Calculated properties

single Sb interstitial in amorphous sp² BN, q = +3 e, Fermi level in mid-gap, arithmetic mean over the global-minimum sites of the cells by r2SCAN (remark: not checked against measurements; the glass is a bond-switching model; the glass settled further in some cells) → heat of solution relative to bulk Sb 4.49 eV, solution energy relative to an isolated Sb atom 1.95 eV
titanium disilicide (Cmcm, no. 63), Ir substituting for Si (IrSi), energetically preferred site among the inequivalent ones by PBEsol on r²SCAN geometries (remark: not checked against measurements) → defect formation energy of dissolved Ir, chemical potentials fixed by bulk Ir and bulk Si -0.33 eV
rhodium silicide (Pnma, no. 62), Co substituting for Rh (CoRh), chemical-potential range limited by precipitation of the pure elements or by vacancies forming spontaneously, without other compounds as competing phases by PBEsol on r²SCAN geometries (remark: not checked against measurements) → heat of solution of bulk cobalt at the Rh-rich limit 0.76 eV, heat of solution of bulk cobalt at the Si-rich limit -1.01 eV
titanium monosilicide (Pnma, no. 62), Li substituting for Ti (LiTi) by optB86b-vdW on r²SCAN geometries (remark: not checked against measurements) → defect formation energy of dissolved Li, chemical potentials fixed by bulk Li and bulk Ti 2.00 eV